First-principles data

Crystal; Symmetry; Functional; Heat of formation [eV/atom]
RbTlS; P3m1, No. 156; PBEsol+D3(BJ); -0.9